Simulation summary

GGA-PBEsol predicts that Cs₂Ni₃P₂I₂ (Fmm2) ((100) plane strained biaxially by +1%) (remark: doubtful) has a harmonic mean of the directional hole effective masses of 4.088 m₀.

DFT-LDA gives a 2D form of Ge₂PBr (uniaxial strain of +1.2% parallel to the shortest primitive vector) a harmonic mean of the directional hole effective masses of 0.391 m₀.

GGA-PBE predicts that K₂AgFeF₆ (Fm3̄m) (uniaxial [111] strain of +2%, laterally clamped) (remark: not the ground state; doubtful) has a harmonic mean of the directional hole effective masses of 1.184 m₀.

GGA-PBE predicts that ordered Mg₀.₂₅Cd₀.₅Zn₀.₂₅O (P3m1) ((112̄0) plane strained biaxially by -1%) has a harmonic mean of the directional hole effective masses of 0.329 m₀, a strain energy of 1.370 meV atom⁻¹ and a mean biaxial stress (tension positive) of -1.376 GPa.

optB86b-vdW gives Mg₂GeO₄ (P3̄m1) a harmonic mean of the directional hole effective masses of 5.715 m₀.

PBE+D3(BJ) predicts that AlInGa2S6 (R3) (+5.4% shear strain between [0001] and [1-100]) has a harmonic mean of the directional hole effective masses of 0.730 m₀.

DFT-LDA predicts that Pb₂HfSnO₆ (P4/m) has a harmonic mean of the directional hole effective masses of 0.522 m₀.

GGA-PBE predicts that In₂ScAlO₆ (Cm) (remark: doubtful) has a harmonic mean of the directional hole effective masses of 3.422 m₀.

GGA-PBEsol gives Ga₃ScO₆ (R3) a harmonic mean of the directional hole effective masses of 1.874 m₀.

SCAN predicts that BaPbZr₂O₆ (Amm2) (at p = 12 GPa) (remark: doubtful) has a harmonic mean of the directional hole effective masses of 1.585 m₀.

GFN1-xTB (tight binding) gives ordered Sn₀.₁Si₀.₄Ge₀.₅ (I4̄) (uniaxial [100] strain of +2%) a harmonic mean of the directional hole effective masses of 0.175 m₀, a strain energy of 2.365 meV atom⁻¹ and a uniaxial stress (tension positive) of 1.600 GPa.

GGA-PBE predicts that ordered W₀.₅Mo₀.₅S₀.₅Te₁.₅ (P3m1) (remark: doubtful: the gap is so narrow that the bands may be inverted) has a harmonic mean of the directional hole effective masses of 1.155 m₀.

GGA-PBEsol predicts that kutnohorite CaMnC₂O₆ (remark: doubtful) has a harmonic mean of the directional hole effective masses of 3.567 m₀.

GGA-PBEsol predicts that In₂Si₂O₇ (C2/m) (remark: doubtful) has a harmonic mean of the directional hole effective masses of 2.089 m₀.

GGA-PBEsol predicts that AgAu3O2 (R-3m) (+1.5% biaxial strain in the (0001) plane) has a harmonic mean of the directional hole effective masses of 0.299 m₀, a strain energy of 1.313 meV atom⁻¹ and a mean biaxial stress (tension positive) of 0.767 GPa.

WC gives BaAlBO₃F₂ (P6̄2c) (uniaxial [0001] strain of -0.75%) (remark: doubtful) a harmonic mean of the directional hole effective masses of 4.187 m₀.

GGA-PBE predicts that ordered Ge₀.₅Si₀.₅O₂ (I4̄) (remark: doubtful) has a harmonic mean of the directional hole effective masses of 5.001 m₀.

SCAN predicts that Hf₄N₄SO (Cm) has a harmonic mean of the directional hole effective masses of 2.815 m₀.

DFT-LDA gives WMoSe2Te2 (P-6m2) (+2.4% biaxial strain in the (0001) plane, other dimensions held) (remark: doubtful: the gap is so narrow that the bands may be inverted) a harmonic mean of the directional hole effective masses of 0.879 m₀.

mBJ gives AlBN₂ (P3m1) a harmonic mean of the directional hole effective masses of 0.870 m₀.

rSCAN predicts that Na₂TaO₃ (C2/m) has a harmonic mean of the directional hole effective masses of 1.831 m₀.

GLLB-SC predicts that ordered W₀.₅Mo₀.₅Se₁.₅Te₀.₅ (P3m1) has a harmonic mean of the directional hole effective masses of 1.218 m₀.

GGA-PBE predicts that Sc₂AlN₃ (C2/m) (uniaxial [100] strain of -1.5%) has a harmonic mean of the directional hole effective masses of 0.424 m₀.

GGA-PBEsol predicts that SnPbO3 (Amm2) (-3.6% biaxial strain in the (001) plane, other dimensions held) has a harmonic mean of the directional hole effective masses of 0.695 m₀, a strain energy of 43.59 meV atom⁻¹ and a mean biaxial stress (tension positive) of -14.91 GPa.

rev-vdW-DF2 predicts that AlB₃N₃P (Imm2) (at p = 4.5 GPa) has a harmonic mean of the directional hole effective masses of 0.553 m₀.

GGA-PBEsol gives Zn2ScAl3O8 (R-3m) a harmonic mean of the directional hole effective masses of 1.311 m₀.

DFT-LDA predicts that Y3Sc2InN6 (Cm) (-2.25% biaxial strain in the (010) plane, other dimensions held) has a harmonic mean of the directional hole effective masses of 0.568 m₀.

DFT-LDA gives Ca₂AlTaO₆ (I4/m) (at p = 16 GPa) (remark: doubtful) a harmonic mean of the directional hole effective masses of 2.086 m₀.

GGA-PBE gives Cu₃NbSe₂S₂ (Cmm2) ((001) plane strained biaxially by +1%, remaining dimensions unchanged) a harmonic mean of the directional hole effective masses of 0.716 m₀, a strain energy of 1.119 meV atom⁻¹ and a mean biaxial stress (tension positive) of 0.940 GPa.

GGA-PBE gives Si5GeN8 (Cc) a harmonic mean of the directional hole effective masses of 1.450 m₀.

GGA-PBE gives LuInSi₂O₇ (C2) a harmonic mean of the directional hole effective masses of 2.801 m₀.

WC predicts that HfSi3O8 (C2) (+1.6% uniaxial strain along [001], other dimensions held) (remark: doubtful) has a harmonic mean of the directional hole effective masses of 1.957 m₀.